Calculated properties

[r2SCAN+D4] ordered Bi2Te2.5S0.5 (Cm): density = 7.35 g/cm³, energy above competing phases = 28 meV/atom